DFT results

compound & symmetry & system & functional & DOS within ~0.4 eV of EF [states/eV per atom] \\
\hline
BaFe2Al9 & P6/mmm & - & r2SCAN & 0.564 \\
Sc2PdCu & Fm-3m & neutral Cu vacancy, 32-atom supercell & PBEsol & 0.793 \\
Ba2Nb5O9 & P4/mmm & - & PBEsol & 0.215 \\
ScCu5Sn2 & P4/mmm & neutral Cu vacancy (13-fold site), 32-atom supercell & r2SCAN & 0.319 \\